Calculated properties

compound & functional & remark & activation energy for diffusion along [001] (including any defect formation energy) [eV] & activation energy for diffusion along [2$\bar{3}$0] (including any defect formation energy) [eV] & minimum activation energy over directions, referenced to bulk diffusion [eV] & activation energy of the triple product sδD_gb minus that of bulk diffusion (easiest direction) [eV] \\
\hline
O diffusion along the Σ13 (320)[001] symmetric tilt grain boundary in fcc Cu & RPBE & the same calculation in r2SCAN missed its lab check & 0.41 & 1.21 & -0.06 & -1.01 \\